Computed values

| formula | case | theory | remark | initial-state O 1s binding-energy shift (relative to its element's mean in the defect-free film) [eV] | initial-state O 1s binding-energy shift (relative to the same atom without the defect) [eV] |
|---|---|---|---|---|---|
| amorphous InGaZnO4 | O atom (bonded to 1 In and 3 Zn; 3.88 Å from the defect) at an O vacancy (charge +2; the missing O was bonded to 1 In, 1 Ga and 1 Zn; nearest metals In at 2.2 Å, Ga at 2.4 Å, Zn at 2.7 Å, Zn at 2.8 Å and In at 3.2 Å) | r2SCAN | not checked against measurements; a learned potential made the glass; without the cell's charged background, about 0.2 eV higher per unit of positive charge; with the core hole its sign may differ | 0.54 | 0.33 |